First-principles data

Within r2SCAN, Pd<sub>9</sub>InAl<sub>2</sub> (P4/mmm) is found to have a second-order elastic constant C<sub>11</sub> of 201 GPa, a second-order elastic constant C<sub>12</sub> of 160 GPa, a second-order elastic constant C<sub>13</sub> of 160 GPa, a second-order elastic constant C<sub>33</sub> of 201 GPa, a second-order elastic constant C<sub>44</sub> of 80.2 GPa and a second-order elastic constant C<sub>66</sub> of 80.9 GPa.

Within r2SCAN, cadmium germanium nitride (I-42d) is found to have a shear modulus μ of 74.0 GPa, a Young's modulus E of 193 GPa, a Poisson's ratio (μ) of 0.30, a density of 6.78 g/cm3, a bulk modulus B of 162 GPa and a universal anisotropy index (5G_V/G<sub>R</sub> + K<sub>V</sub>/K<sub>R</sub> − 6) of 1.3.

Cs2RbSrBr5 (Immm) was studied in r2SCAN+rVV10, where its CBM effective mass equals 0.44 m0.

Within r2SCAN, CaCuAuGa<sub>2</sub> (I-4m2) is found to have a wavelength of the dip in reflectivity of 720 nm and a reflectivity at the bottom of the spectral dip of 67 %.

Na3Sr3AlAs4 (P63mc) was studied in r2SCAN+rVV10 shifted to the HSE06 gap, where its refractive index n (λ → ∞) equals 2.67, its electronic contribution to the dielectric constant equals 7.15, its refractive index at a wavelength of 589 nm equals 3.05, its double refraction at long wavelengths equals 0.022, its optical anisotropy Δn (589 nm) equals 0.005 and its energy at which direct absorption first reaches 1 per micrometre equals 1.67 eV.

Within r2SCAN, MnRhZn<sub>2</sub> (I4/mmm) is found to have an optical reflectivity R at 450 nm of 53 %, an optical reflectivity R at 550 nm of 55 %, an optical reflectivity R at 633 nm of 49 % and an optical reflectivity R at 650 nm of 48 %.

BaGeS<sub>3</sub> (C2/m) was studied in r2SCAN+rVV10, where its calculated dE_g^dir/d ln V equals 3.51 eV and its bulk modulus B equals 33.2 GPa.

Within r2SCAN+U, Ca2MgFeO6 (C2/m) is found to have a volume of 10.9 A^3/atom.

WRh<sub>2</sub>Ir (Ama2) was studied in r2SCAN (remark: metallic, and in good metals electrons carry most of the heat), where its Pugh's ratio B/G equals 2.00, its P-wave velocity V<sub>P</sub> equals 5.73 km/s, its shear-wave speed c<sub>s</sub> equals 3.14 km/s, its Debye sound velocity v<sub>D</sub> equals 3.50 km/s, its Debye temperature equals 430 K and its minimum phonon thermal conductivity equals 1.1 W/m·K.

Within r2SCAN+rVV10 shifted to the HSE06 gap, C<sub>14</sub>H<sub>28</sub>MnN<sub>2</sub>O<sub>12</sub>S<sub>2</sub> (P-1) is found to have a n at 589 nm along the indicatrix axis 48° from the crystallographic c axis of 1.50, a RI at 589 nm (vibration direction 14° from a) of 1.66 and a n at 589 nm along the indicatrix axis 47° from the crystallographic c axis of 1.66.

RbCd<sub>2</sub>GaO<sub>4</sub> (I-42m) was studied in r2SCAN shifted to the HSE06 gap, where its calculated absorption onset energy minus bandgap equals 0.12 eV, its energy at which direct absorption first reaches 10 per micrometre equals 3.42 eV, its direct absorption coefficient at 589 nm equals 0.00 per μm and its ideal PCE at 0.5 μm absorber thickness (direct transitions only) equals 12.9 %.

TlHg2InCl4 (P1) was studied in r2SCAN+rVV10, where its hole mass 5° off the a-axis equals 0.26 m0, its hole mass 24° off the ab-plane normal equals 0.92 m0 and its hole effective mass at 16° from the normal to the ac plane equals 3.2 m0.